DFT results

r2SCAN meta-GGA gives SnAl4Y (space group F-43m, No. 216) a real part of the dielectric constant at a wavelength of 633 nm of -21 and an imaginary part of the dielectric function at 633 nm of 26.
r2SCAN meta-GGA predicts that Sn2IrNiLa (space group P4/nmm, No. 129) has a shear modulus G of 53.9 GPa, a tensile modulus of 140 GPa, a negative ratio of transverse to axial strain of 0.30, a crystallographic density D_x of 10 g/cc, a bulk modulus of 118 GPa and a universal anisotropy index A^U of 0.08.
r2SCAN meta-GGA gives rhodplumsite (Pb2Rh3S2) a 450 nm reflectance of 44 %, a 550 nm reflectance of 43 %, a 633 nm reflectance of 49 % and a 650 nm reflectance of 50 %.
HSE06 hybrid DFT predicts that Sn2AgSbTe4 (space group P2/m, No. 10) has a calculated band gap in the presence of spin-orbit coupling of 0.00 eV.
HSE06 hybrid DFT predicts that TiGaMgO4 (space group P4_122, No. 91) has a max abs(m) in Ti atomic spheres of 0.68 μ_B.
HSE06 hybrid DFT gives TiInMgCl6 (space group Cc, No. 9) a calculated smallest direct gap of 2.57 eV.
r2SCAN meta-GGA predicts that YNiSn (space group Pnma) (remark: metallic, and in good metals electrons carry most of the heat) has a K/G of 2.03, a longitudinal speed of sound of 4.70 km/s, a shear wave velocity of 2.56 km/s, an average elastic wave velocity v_m of 2.86 km/s, a Debye temperature of 312 K and a κ_min of 0.74 W m-1 K-1.
r2SCAN+U gives WAlCa2O6 (space group P2_1/c, No. 14) a number of 3p electrons per aluminum atom in filled states of 0.7, a VBM-referenced center of mass of the occupied Al 3p partial DOS of -6.29 eV, a number of 5d electrons per tungsten atom in filled states of 3.3, a VBM-referenced center of mass of the occupied W 5d partial DOS of -5.58 eV, a number of 2p electrons per oxygen atom in filled states of 5.1 and a VBM-referenced center of mass of the occupied O 2p partial DOS of -4.52 eV.
r2SCAN meta-GGA gives GaIr2BaGe (space group I4mm, No. 107) an average QTAIM charge of Ba of 1.30 e, an average QTAIM charge of Ir of -0.84 e, an average QTAIM charge of Ga of 0.28 e and an average QTAIM charge of Ge of 0.11 e.
r2SCAN meta-GGA predicts that InAuMg6 (space group P4/mmm, No. 123) has an unscreened free-carrier plasma energy ħω_p of 7.09 eV, a ħω of the lowest plasmon of 10.87 eV, a plasmonic FOM (−Re ε/Im ε) at 633 nm of 1.4, a solar absorptance α_s (opaque) of 18 %, a light transmittance τ_v of a 10 nm layer of 19 % and an energy width ΔE of the hyperbolic window of 0.00 eV.
r2SCAN meta-GGA predicts that Pt2LaB (space group P6_222, No. 180) has an ε_2 at 0.5 eV excluding the intraband (Drude) term of 32, an ε_2 at 0.75 eV excluding the intraband (Drude) term of 37, an ε_2 at 1 eV excluding the intraband (Drude) term of 34, an ε_2 at 1.25 eV excluding the intraband (Drude) term of 30, an ε_2 at 1.5 eV excluding the intraband (Drude) term of 23 and an ε_2 at 2 eV excluding the intraband (Drude) term of 14.
r2SCAN meta-GGA gives MoV2Si6 (space group C222, No. 21) an orbital-resolved DOS at E_F for V 3d (eV⁻¹ per V atom) of 1.12, an orbital-resolved DOS at E_F for Mo 4d (eV⁻¹ per Mo atom) of 0.56 and an orbital-resolved DOS at E_F for Si 3p (eV⁻¹ per Si atom) of 0.071.
r2SCAN meta-GGA predicts that MoW (space group Cm, No. 8) has a N(E_F) of 0.44 per eV per atom.
r2SCAN meta-GGA gives TiNbSi2P2 (space group P4mm) a titanium electric field gradient (V_zz) of -1.43 ×10²¹ V/m², an electric field gradient asymmetry η at the titanium nucleus of 0.00, a magnitude of C_Q(Ti) of 8.57 MHz, a highest pure quadrupole resonance frequency of titanium of 1.84 MHz, a niobium electric field gradient (V_zz) of -3.19 ×10²¹ V/m² and an electric field gradient asymmetry η at the niobium nucleus of 0.00.
r2SCAN meta-GGA predicts that InRhSr2Ba (space group P4/mmm, No. 123) has a ratio of absorption cross-section to particle volume for a small sphere suspended in water at wavelengths of 400 to 700 nm of 26 μm²/μm³ and a ratio of absorption cross-section to particle volume for a small sphere suspended in water at wavelengths of 700 to 1350 nm of 9.5 μm²/μm³.
r2SCAN meta-GGA gives CuNi8B2 (space group C2/m, No. 12) a magnitude of C_Q(B) of 0.319 MHz and a highest pure quadrupole resonance frequency of boron of 0.169 MHz.
r2SCAN meta-GGA predicts that ScCuFrF6 (space group Imma, No. 74) has a number of 3d electrons per copper atom in filled states of 9.1, a VBM-referenced center of mass of the occupied Cu 3d partial DOS of -2.16 eV, a number of 3d electrons per scandium atom in filled states of 1.0, a VBM-referenced center of mass of the occupied Sc 3d partial DOS of -5.01 eV, a number of 2p electrons per fluorine atom in filled states of 5.7 and a VBM-referenced center of mass of the occupied F 2p partial DOS of -4.31 eV.
HSE06 hybrid DFT predicts that CaAgAs (space group P-62m) has a calculated bandgap of 0.00 eV.
r2SCAN meta-GGA predicts that Ga2Ni9Sb (space group P4/mmm, No. 123) has a maximum ρλ over the transport axes of 147 ×10⁻¹⁶ Ω m².
r2SCAN meta-GGA gives HoB6 (space group Pm-3m, No. 221) an average QTAIM charge of Ho of 1.89 e and an average QTAIM charge of B of -0.32 e.
HSE06 hybrid DFT predicts that BiSb3O9 (space group P21/m) has a calculated smallest direct gap of 3.76 eV, a calculated band gap in the presence of spin-orbit coupling of 3.62 eV and a calculated E_g^dir (with SOC) of 3.66 eV.
r2SCAN meta-GGA gives CuCa2Ba (space group Cmcm, No. 63) a ratio of absorption cross-section to particle volume for a small sphere suspended in water at wavelengths of 400 to 700 nm of 53 μm²/μm³ and a ratio of absorption cross-section to particle volume for a small sphere suspended in water at wavelengths of 700 to 1350 nm of 6.7 μm²/μm³.
HSE06 hybrid DFT predicts that MnSbF4 (space group I4_1/amd, No. 141) has a calculated bandgap of 1.50 eV.
r2SCAN meta-GGA gives MgCu (space group R-3m) a distance between nearest copper atoms of 2.54 Å and a distance between the nearest magnesium and copper atoms of 2.56 Å.